First-principles data

VP2O7(010) surface in Fdd2
functional: DFT (r2SCAN)
valence band maximum below the vacuum level: 7.58 eV

BaLaHf2N4 in P4/nmm
functional: DFT (r2SCAN)
E_surf for the lowest-energy termination of the most easily formed face: 0.41 J m⁻²